## Pb3HgZn3S7 in R3m
PET-OMat-S (machine-learned potential) results
volume per atom: 27.0 Å³ per atom

## Be2SSe in I-42d, -1% biaxial strain in the (100) plane
TASK results
hole effective mass (harmonic mean over directions): 0.498 m0

## MgMnSi in P4/nmm, +2.4% uniaxial strain along [001], other dimensions held
rVV10 results
elastic strain energy: 4.348 meV atom⁻¹
applied uniaxial stress (σ > 0 for tension): 3.611 GPa

## C54 TiGe2 in Fddd, +1% [100] uniaxial strain
r2SCAN-L results
density of states within about 0.2 eV of the Fermi energy: 0.355 states/eV per atom